Crystal  Case  Theory  Remark  Binding energy (positive if bound) relative to 2 separate atoms of interstitial H 5.8 Å into the amorphous InGaZn$_4$O$_7$, Fermi level at mid-gap of amorphous InGaZn$_4$O$_7$ [eV]
near-interfacial V_O defect containing 2 added H atoms, a-HfO$_2$ on a-InGaZn$_4$O$_7$  2.7 Å into the amorphous InGaZn4O7 from interface 1  r2SCAN  one site in one model; includes a wider rearrangement of the stack; a lower structure may be missing; the passivant doesn't stay bonded at the defect; binding against interstitial H probably comes from the glass's unlike sites, not an attraction; not checked against measurements  1.08